{"formula": "the gas-phase protolysis WH2Cp2 + HCOOH → WH2(HCOO)Cp + CpH", "xc": "transition-state theory with Eckart tunneling on PW6B95-D3(BJ)//ωB97X-D3(BJ)", "remark": "the same calculation in ωB97M-V missed its lab check on rates", "log10 of the bimolecular rate constant in cm³/(molecule·s) at 100 °C (high-pressure limit)": -32.8, "log10 of the bimolecular rate constant in cm³/(molecule·s) at 200 °C (high-pressure limit)": -28.9, "log10 of the bimolecular rate constant in cm³/(molecule·s) at 300 °C (high-pressure limit)": -26.4, "log10 of the bimolecular rate constant in cm³/(molecule·s) at 400 °C (high-pressure limit)": -24.5}